DFT results

rhombohedral Ag$_3$TeO$_3$F$_3$ (R3, #146) by HSE06 → theoretical band gap 1.60 eV
monoclinic SnGeSi$_4$N$_8$ (Pm, #6), uniaxially strained by +1% along [100] by r2SCAN → mean electron mass 0.44 electron masses
Ti3Ta3C4 (P3m1) by r2SCAN → density of states within about 0.2 eV of the Fermi level 0.621 states/eV per atom
LiAgIn2Se4 (I-4), +2% biaxial strain in the (100) plane by GLLB-SC → mean electron mass 0.16 electron masses